B1 SnC
functional: TM
remark: doubtful: it includes the strain energy of another functional's geometry
energy relative to the R3m structure: 364.9 meV/atom